Crystal & Method & d_min (film–substrate) [Å] & Interface dipole barrier [eV] \\
\hline
cubic CdSe(110) with a fluorite-type PtIn2(110) overlayer & r2SCAN+rVV10 & 2.75 & -0.25 \\